Calculated properties

[r2SCAN] non-crystalline InGaZnO4 formed by cooling at 270 kelvin per picosecond, O atom (bonded to 3 In and 1 Ga; 2.59 Å from the defect) at an O vacancy (charge 0; the missing O was bonded to 2 In, 1 Ga and 1 Zn; nearest metals Zn at 1.8 Å, In at 1.9 Å, In at 2.7 Å, Ga at 3.3 Å and Ga at 3.5 Å) (remark: such values missed their lab check; a learned potential made the glass; includes a lasting rearrangement of the glass): nuclear quadrupole coupling constant C_Q of ¹⁷O = 2.61 MHz, EFG asymmetry parameter η = 0.68